DFT results

Compound & System & Method & Remark & Result \\
\hline
cleavage of SiHCl$_{3}$* into SiHCl$_{2}$* and Cl* on NiSi(111) with Ni/Si termination and 1.9 preadsorbed Cp per nm² & simulation cell of 1.54 nm² in the surface plane & rev-vdW-DF2 & the surface itself rearranges; the layer rearranges into a higher form than its reference, and a lower one may exist; a lower path, on which other bonds change too, may exist; the saddle is mainly another motion than the bond's breaking & d$_{TS}$(Si-Cl), breaking bond 2.06 angstrom; ν‡ (magnitude of the imaginary frequency, fixed slab) 84 cm-1; Bader charge on the adsorbate in the transition state (net) -0.14 e; ZPE correction to E$_{a}$,fwd -0.02 eV \\
SiCl$_{2}$(a) → SiCl(a) + Cl(a) on Si-terminated Mo$_{3}$Si(110) predosed to a coverage of 11.8 O atoms/nm² & simulation cell of 1.35 nm² in the surface plane & rev-vdW-DF2 & the layer has a lower arrangement that the search missed; the saddle has no imaginary mode on a rigid slab; the surface itself rearranges; the layer rearranges into a higher form than its reference, and a lower one may exist & d$_{TS}$(Si-Cl), breaking bond 2.71 angstrom; Bader charge on the adsorbate in the transition state (net) -0.42 e; ZPE correction to E$_{a}$,fwd -0.01 eV \\